tetragonal CaLaRu4Ge4 [P4/mmm, #123] / HSE / volume: 18 Å³ per atom
monoclinic Ca4HfPtO8 [P2/m, #10] / GGA-PBEsol / onset of strong absorption (10 per μm): 3.454 eV / reflectance at 589 nm: 16.59 % / refractive index at 589 nm: 2.374 / extinction coefficient at 589 nm: 0.024 / refractive index at 193 nm: 2.155 / extinction coefficient at 193 nm: 1.094
hexagonal TaCuSi [P63/mmc, #194], same cell size and shape as HfCuSi / HSE12s / computed band gap: 0.0 eV
orthorhombic HfRhPb [Pnma, #62], +1.5% [100] uniaxial strain / N12 / density of states within about 0.4 eV of the Fermi level: 0.588 states/eV per atom
parkerite-type Pd3Bi2Se2, +1.5% [001] uniaxial strain / PET-MAD-S 1.6 (machine-learned potential) / energy relative to the unstrained cell: 0.559 meV/atom / uniaxial stress, positive in tension: 0.529 GPa
wurtzite indium nitride [P63mc, #186], biaxially strained by +1.5% in the (0001) plane / PET-OMat-S (machine-learned potential) / lowest optical phonon at the zone centre (negative if imaginary): 90.64 cm⁻¹
orthorhombic Ti4Ir2Si3Ge [Amm2, #38] / HSE12+SOC / computed band gap: 0.0 eV
Co4Ni4N [I4/mmm], +1.2% uniaxial strain along [001] / PBEsol+DMFT / largest lasting moment of a d shell in the paramagnet: 0.758 μB / largest instantaneous moment of a d shell: 1.597 μB / mass enhancement of the quasiparticles: 2.438